Computed values

HSE12 run on ZnIn2S4 (R3m), sheet, 1 layer (remark: doubtful) finished: E_vac − E_CBM = 3.79 eV
DFT-HSE06 run on (100) tetragonal CdSe5Sn4 surface (I4/m, tetragonal), slab thickness = 9.3 Å finished: E_vac − E_CBM = 3.59 eV